Calculated properties

According to ωB97M-V/C-PCM//B3LYP-D4, bond-breaking attack by aqueous HF, with H3O⁺ present, on the Hf–O bond of the Hf-silicate model cluster HfF3–OSi(OH)3 (3 extra explicit H2O, [preassociated etchant] = 1 M, via initial coordination of the entering group to the metal) (remark: this method missed its lab check; the change with temperature is unreliable; B3LYP-D4 and ωB97M-V disagree, so the saddle may be misplaced; the metal has fewer neighbors than in many solids, so may react far more easily than its film; the metal may hold too few waters; ωB97M-V's barriers on metals are below measured ones; forms with a further bridge, which can be much lower, were left out) has a per-bond log10 TST rate (rate in s⁻¹) for 1 M preassociated etchant at T = 80 °C of 9.4.

At the rev-vdW-DF2 level, the band of the symmetric Ru-C stretch of CH2 bonded to C and two Ru (one mode per cell) at the reacting site after the step Et* → CH2=CH2* + H* (earlier: Et is adsorbed alone) on Ru(0001) with no preadsorbed species (computational cell 1.0 nm² in area) (remark: not checked against measurements; the product may have lower forms) shows an absolute IR intensity A per cell (E-field perpendicular to the surface) of 0.2 km/mol.

At the HSE06 on r2SCAN geometries level, a Zn atom (bonded to 4 O; 3.77 Å from the defect) at interstitial H (charge +1; as a hydroxyl; nearest metals Zn at 2.3 Å, Zn at 2.4 Å, Ga at 2.5 Å, Zn at 2.8 Å and Zn at 3.0 Å) in non-crystalline Ga-Zn oxide of metal composition Ga:Zn = 1:2 (remark: such values missed their lab check; a learned potential made the glass) shows a C_Q(⁶⁷Zn) of 22.1 MHz.

According to r2SCAN, an O atom (bonded to 1 In, 1 Ga and 1 Zn; 2.73 Å from the defect) at an O vacancy holding two H (charge +2; as one H on metal and a hydroxyl; the missing O was bonded to 2 In and 2 Zn; nearest metals In at 2.1 Å, In at 2.1 Å, Zn at 2.2 Å, Zn at 2.5 Å and Ga at 3.4 Å) in a-InGaZnO4 (cooling rate 3 K/ps) (remark: such values missed their lab check; a learned potential made the glass) has a ¹⁷O QCC (C_Q) of 4.65 MHz and an EFG tensor asymmetry of 0.65.

According to r2SCAN, an additional Ir atom in porous low-k organosilicate (SiCOH) containing two CH3 groups for every three Si (mean over the most stable site of each cell) (remark: not checked against measurements; the glass is a bond-switching model) has a (0/+1) charge transition level above the VBM of 2.86 eV and an acceptor ionization energy (-1/0) of 4.09 eV.

According to r2SCAN, Hf0.5Zr0.5O2:Ga (Pca2₁, 12.5% cation-site substitution, 3.12% of O sites vacant for charge balance) (epitaxial constraint: polar phase (111), biaxial strain +2%, orientation of lowest energy for this phase, 1 SQS, Hf14Zr14Ga4O62) (remark: not checked against measurements; the best-oriented polar phase is strongly distorted) has a calculated band gap (counting any defect levels) of 4.17 eV.

According to r2SCAN+rVV10, Si(OEt)4 adsorbed on bare hexagonal La2O3(0001) (coverage 0.83 per nm², intact) (remark: not checked against measurements) has an adsorption energy (negative if bound) of -2.45 eV.

At the HSE06 ΔSCF on r2SCAN geometries level, the vacancy–Mg complex (Va_O–Mg_Ti) in tetragonal SrTiO3 (I4/mcm, #140) (charge 0, on the O site with 2 Ti at 1.96 Å and 4 Sr at 2.76 Å, atom: Ti with 5 O at 1.78 to 1.94 Å, 2.1 Å from the defect) (remark: such values missed their lab check, which had only other elements) shows a change in titanium 2p binding energy from its perfect-crystal value of -0.37 eV.